Within HSE06 hybrid DFT, a nitrogen–silicon divacancy in β-silicon nitride (P6_3/m, no. 176) (charge +1, spin 1, on the N site with 3 Si at a mean 1.73 Å, about C1 symmetry, nucleus: N with 2 Si at 1.69 to 1.70 Å, with the most spin) is found to have a ¹⁴N HFC principal value A_ii (lowest in magnitude) of 1.52 MHz, an intermediate-magnitude principal value of the ¹⁴N hyperfine tensor of 3.83 MHz, a ¹⁴N hyperfine A-tensor eigenvalue with the largest absolute value of 56.7 MHz and a core contribution to A_iso(¹⁴N) of -18.5 MHz.